Within r2SCAN-D4//ωB97X-D3(BJ), loss of a neutral Ni atom on electron ionization of gaseous Ni(N2) to leave N2⁺ and 2 free electrons (remark: not checked against measurements; an electronic state is unsure) is found to have a thermochemical threshold energy at 0 K of 16.45 eV. Within CCSD(T)//ωB97X-D3(BJ), the gas-phase dissociative electron attachment e⁻ + Hmmp → CH3OCHC(CH3)2OH + H⁻ (parent molecule: 1-methoxy-2-methyl-2-propanol) (remark: not checked against measurements) is found to have a thermochemical threshold energy at 0 K of 3.38 eV. Within ωB97M-V//ωB97X-D3(BJ), the gas-phase dissociative ionization e⁻ + CF2ICF2I → CF2ICF2 + I⁺ + 2 e⁻ (parent molecule: tetrafluoro-1,2-diiodoethane) is found to have a thermochemical threshold energy at 0 K of 12.45 eV. Within ωB97M-V//ωB97X-D3(BJ), the electron-induced heterolysis NbO2(OH) → NbO2⁺ + OH⁻ in the gas phase (remark: not checked against measurements) is found to have a thermochemical threshold energy at 0 K of 11.06 eV.